Simulation summary

| Formula | Case | Theory | Remark | Result |
|---|---|---|---|---|
| pair of neutral Cu and Ta atoms in vacuum | lowest electronic state found, the interaction energy over the bare nuclei's repulsion | scalar-relativistic r2SCAN | not checked against measurements; lacks spin-orbit coupling, which matters here | screening function (1.6 Å apart) 0.000338; screening function (1.8 Å apart) 6.23e-05; screening function (2 Å apart) -7.91e-05; screening function (2.2 Å apart) -0.000148 |
| pair of neutral Cr and Cs atoms in vacuum | lowest electronic state found, the interaction energy over the bare nuclei's repulsion | scalar-relativistic r2SCAN | not checked against measurements | screening function (0.7 Å apart) 0.0239; screening function (0.8 Å apart) 0.0172; screening function (0.9 Å apart) 0.0125; screening function (1 Å apart) 0.00899; screening function (1.1 Å apart) 0.00647; screening function (1.2 Å apart) 0.00476 |
| an isolated pair of neutral Ne and Lu atoms | lowest electronic state found, the interaction energy over the bare nuclei's repulsion | scalar-relativistic r2SCAN | not checked against measurements | screening function (0.25 Å apart) 0.166; screening function (0.3 Å apart) 0.129; screening function (0.35 Å apart) 0.0997; screening function (0.4 Å apart) 0.0782; screening function (0.45 Å apart) 0.0625; screening function (0.5 Å apart) 0.0505 |
| pair of neutral Na and S atoms in vacuum | lowest electronic state found, the interaction energy over the bare nuclei's repulsion | scalar-relativistic r2SCAN | not checked against measurements | screening function (0.4 Å apart) 0.134; screening function (0.45 Å apart) 0.116; screening function (0.5 Å apart) 0.0992; screening function (0.6 Å apart) 0.0671; screening function (0.7 Å apart) 0.0453; screening function (0.8 Å apart) 0.0313 |
| pair of neutral Cr and Au atoms in vacuum | lowest electronic state found, the interaction energy over the bare nuclei's repulsion | scalar-relativistic r2SCAN | not checked against measurements | screening function (0.3 Å apart) 0.115; screening function (0.35 Å apart) 0.0893; screening function (0.4 Å apart) 0.0695; screening function (0.45 Å apart) 0.0549; screening function (0.5 Å apart) 0.0441; screening function (0.6 Å apart) 0.0290 |
| pair of neutral Sr and Ru atoms in vacuum | lowest electronic state found, the interaction energy over the bare nuclei's repulsion | scalar-relativistic r2SCAN | not checked against measurements | screening function (0.8 Å apart) 0.0167; screening function (0.9 Å apart) 0.0115; screening function (1 Å apart) 0.00774; screening function (1.1 Å apart) 0.00520; screening function (1.2 Å apart) 0.00349; screening function (1.3 Å apart) 0.00230 |
| pair of neutral N and I atoms in vacuum | lowest electronic state found, the interaction energy over the bare nuclei's repulsion | scalar-relativistic r2SCAN | not checked against measurements | screening function (1.1 Å apart) 0.00871; screening function (1.2 Å apart) 0.00554; screening function (1.3 Å apart) 0.00330; screening function (1.4 Å apart) 0.00176; screening function (1.5 Å apart) 0.000725; screening function (1.6 Å apart) 4.48e-05 |
| pair of neutral V and Mn atoms in vacuum | lowest electronic state found, the interaction energy over the bare nuclei's repulsion | scalar-relativistic r2SCAN | not checked against measurements | screening function (0.2 Å apart) 0.258; screening function (0.25 Å apart) 0.198; screening function (0.3 Å apart) 0.152; screening function (0.35 Å apart) 0.119; screening function (0.4 Å apart) 0.0953; screening function (0.45 Å apart) 0.0782 |
| pair of neutral Cu and Sr atoms in vacuum | lowest electronic state found, the interaction energy over the bare nuclei's repulsion | scalar-relativistic r2SCAN | not checked against measurements | screening function (2 Å apart) 4.07e-05; screening function (2.2 Å apart) -0.000118; screening function (2.4 Å apart) -0.000218 |
| pair of neutral Ni and Te atoms in vacuum | lowest electronic state found, the interaction energy over the bare nuclei's repulsion | scalar-relativistic r2SCAN | not checked against measurements | screening function (0.7 Å apart) 0.0224; screening function (0.8 Å apart) 0.0157; screening function (0.9 Å apart) 0.0110; screening function (1 Å apart) 0.00746; screening function (1.1 Å apart) 0.00504; screening function (1.2 Å apart) 0.00343 |
| an isolated pair of neutral Zr and Cs atoms | lowest electronic state found, the interaction energy over the bare nuclei's repulsion | scalar-relativistic r2SCAN | not checked against measurements; r2SCAN's free Zr atom has a configuration that isn't the lowest in CCSD(T) | screening function (1.1 Å apart) 0.00658; screening function (1.2 Å apart) 0.00497; screening function (1.3 Å apart) 0.00376; screening function (1.4 Å apart) 0.00280; screening function (1.5 Å apart) 0.00208; screening function (1.6 Å apart) 0.00154 |
| pair of neutral Na and K atoms in vacuum | lowest electronic state found, the interaction energy over the bare nuclei's repulsion | scalar-relativistic r2SCAN | not checked against measurements | screening function (1.5 Å apart) 0.00505; screening function (1.6 Å apart) 0.00376; screening function (1.8 Å apart) 0.00213; screening function (2 Å apart) 0.00126; screening function (2.2 Å apart) 0.000729; screening function (2.4 Å apart) 0.000364 |
| pair of neutral F and Ar atoms in vacuum | lowest electronic state found, the interaction energy over the bare nuclei's repulsion | scalar-relativistic r2SCAN | not checked against measurements | screening function (2.4 Å apart) -9.69e-05 |
| pair of neutral Xe and Re atoms in vacuum | lowest electronic state found, the interaction energy over the bare nuclei's repulsion | scalar-relativistic r2SCAN | not checked against measurements | screening function (0.9 Å apart) 0.00784; screening function (1 Å apart) 0.00559; screening function (1.1 Å apart) 0.00402 |
| an isolated pair of neutral N and Ag atoms | lowest electronic state found, the interaction energy over the bare nuclei's repulsion | scalar-relativistic r2SCAN | not checked against measurements | screening function (1.6 Å apart) 0.000157; screening function (1.8 Å apart) -0.000384; screening function (2 Å apart) -0.000562 |
| pair of neutral Ni and Re atoms in vacuum | lowest electronic state found, the interaction energy over the bare nuclei's repulsion | scalar-relativistic r2SCAN | not checked against measurements; lacks spin-orbit coupling, which matters here | screening function (1.6 Å apart) 0.000218; screening function (1.8 Å apart) -3.58e-05; screening function (2 Å apart) -0.000140 |
| an isolated pair of neutral Nb and Ir atoms | lowest electronic state found, the interaction energy over the bare nuclei's repulsion | scalar-relativistic r2SCAN | not checked against measurements | screening function (0.35 Å apart) 0.0814; screening function (0.4 Å apart) 0.0639; screening function (0.45 Å apart) 0.0502; screening function (0.5 Å apart) 0.0394; screening function (0.6 Å apart) 0.0254; screening function (0.7 Å apart) 0.0170 |
| pair of neutral Ne and Cd atoms in vacuum | lowest electronic state found, the interaction energy over the bare nuclei's repulsion | scalar-relativistic r2SCAN | not checked against measurements | screening function (0.2 Å apart) 0.256; screening function (0.25 Å apart) 0.197; screening function (0.3 Å apart) 0.155; screening function (0.35 Å apart) 0.126; screening function (0.4 Å apart) 0.103; screening function (0.45 Å apart) 0.0847 |
| pair of neutral Ti and As atoms in vacuum | lowest electronic state found, the interaction energy over the bare nuclei's repulsion | scalar-relativistic r2SCAN | not checked against measurements | screening function (0.25 Å apart) 0.188; screening function (0.3 Å apart) 0.147; screening function (0.35 Å apart) 0.118; screening function (0.4 Å apart) 0.0959; screening function (0.45 Å apart) 0.0754; screening function (0.5 Å apart) 0.0597 |
| pair of neutral N and Pd atoms in vacuum | lowest electronic state found, the interaction energy over the bare nuclei's repulsion | scalar-relativistic r2SCAN | not checked against measurements | screening function (0.45 Å apart) 0.0862; screening function (0.5 Å apart) 0.0712; screening function (0.6 Å apart) 0.0469; screening function (0.7 Å apart) 0.0299; screening function (0.8 Å apart) 0.0190; screening function (0.9 Å apart) 0.0122 |
| pair of neutral Na and Ca atoms in vacuum | lowest electronic state found, the interaction energy over the bare nuclei's repulsion | scalar-relativistic r2SCAN | not checked against measurements | screening function (0.4 Å apart) 0.131; screening function (0.45 Å apart) 0.108; screening function (0.5 Å apart) 0.0881; screening function (0.6 Å apart) 0.0597; screening function (0.7 Å apart) 0.0425; screening function (0.8 Å apart) 0.0319 |
| pair of neutral B and Pd atoms in vacuum | lowest electronic state found, the interaction energy over the bare nuclei's repulsion | scalar-relativistic r2SCAN | not checked against measurements | screening function (0.4 Å apart) 0.109; screening function (0.45 Å apart) 0.0887; screening function (0.5 Å apart) 0.0733; screening function (0.6 Å apart) 0.0510; screening function (0.7 Å apart) 0.0346; screening function (0.8 Å apart) 0.0222 |
| pair of neutral Rb and Ir atoms in vacuum | lowest electronic state found, the interaction energy over the bare nuclei's repulsion | scalar-relativistic r2SCAN | not checked against measurements; lacks spin-orbit coupling, which matters here | screening function (1.1 Å apart) 0.00381; screening function (1.2 Å apart) 0.00260; screening function (1.3 Å apart) 0.00177; screening function (1.4 Å apart) 0.00118; screening function (1.5 Å apart) 0.000773; screening function (1.6 Å apart) 0.000488 |
| free pair of neutral cobalt atoms | lowest electronic state found, the interaction energy over the bare nuclei's repulsion | scalar-relativistic r2SCAN | not checked against measurements | screening function (0.25 Å apart) 0.186; screening function (0.3 Å apart) 0.144; screening function (0.35 Å apart) 0.115; screening function (0.4 Å apart) 0.0923; screening function (0.45 Å apart) 0.0711; screening function (0.5 Å apart) 0.0549 |
| pair of neutral Fe and Pb atoms in vacuum | lowest electronic state found, the interaction energy over the bare nuclei's repulsion | scalar-relativistic r2SCAN | not checked against measurements; lacks spin-orbit coupling, which matters here | screening function (1 Å apart) 0.00617; screening function (1.1 Å apart) 0.00443; screening function (1.2 Å apart) 0.00316; screening function (1.3 Å apart) 0.00223; screening function (1.4 Å apart) 0.00156; screening function (1.5 Å apart) 0.00106 |
| pair of neutral Sc and Xe atoms in vacuum | lowest electronic state found, the interaction energy over the bare nuclei's repulsion | scalar-relativistic r2SCAN | not checked against measurements | screening function (3.25 Å apart) 2.82e-05; screening function (3.5 Å apart) 1.61e-05; screening function (3.75 Å apart) 8.49e-06 |
| pair of neutral Zr and Mo atoms in vacuum | lowest electronic state found, the interaction energy over the bare nuclei's repulsion | scalar-relativistic r2SCAN | not checked against measurements; r2SCAN's free Zr atom has a configuration that isn't the lowest in CCSD(T) | screening function (1.6 Å apart) 0.000317; screening function (1.8 Å apart) -7.16e-05; screening function (2 Å apart) -0.000196 |
| pair of neutral Se and Bi atoms in vacuum | lowest electronic state found, the interaction energy over the bare nuclei's repulsion | scalar-relativistic r2SCAN | not checked against measurements; lacks spin-orbit coupling, which matters here | screening function (1.1 Å apart) 0.00433; screening function (1.2 Å apart) 0.00308; screening function (1.3 Å apart) 0.00220; screening function (1.4 Å apart) 0.00156; screening function (1.5 Å apart) 0.00108; screening function (1.6 Å apart) 0.000721 |
| pair of neutral Be and Re atoms in vacuum | lowest electronic state found, the interaction energy over the bare nuclei's repulsion | scalar-relativistic r2SCAN | not checked against measurements | screening function (0.45 Å apart) 0.0684; screening function (0.5 Å apart) 0.0554; screening function (0.6 Å apart) 0.0374 |
| an isolated pair of neutral F and Lu atoms | lowest electronic state found, the interaction energy over the bare nuclei's repulsion | scalar-relativistic r2SCAN | not checked against measurements | screening function (0.2 Å apart) 0.218; screening function (0.25 Å apart) 0.167; screening function (0.3 Å apart) 0.130; screening function (0.35 Å apart) 0.101; screening function (0.4 Å apart) 0.0787; screening function (0.45 Å apart) 0.0626 |
| pair of neutral P and In atoms in vacuum | lowest electronic state found, the interaction energy over the bare nuclei's repulsion | scalar-relativistic r2SCAN | not checked against measurements | screening function (0.25 Å apart) 0.186; screening function (0.3 Å apart) 0.149; screening function (0.35 Å apart) 0.120; screening function (0.4 Å apart) 0.0966; screening function (0.45 Å apart) 0.0783; screening function (0.5 Å apart) 0.0643 |
| pair of neutral Ga and Tc atoms in vacuum | lowest electronic state found, the interaction energy over the bare nuclei's repulsion | scalar-relativistic r2SCAN | not checked against measurements; r2SCAN's free Tc atom has a configuration that isn't the lowest in CCSD(T) | screening function (1 Å apart) 0.00736; screening function (1.1 Å apart) 0.00516; screening function (1.2 Å apart) 0.00362; screening function (1.3 Å apart) 0.00252; screening function (1.4 Å apart) 0.00170; screening function (1.5 Å apart) 0.00112 |